Within r2SCAN+D4, rhombohedral NbSi2P4 [R3m] (remark: the magnetic order is undecided) is found to have a magnitude of the spin polarization at the Fermi level of 43 % and a magnetic energy difference ΔE = E_other − EFM (lowest-energy other order) of 1.9 meV per magnetic atom.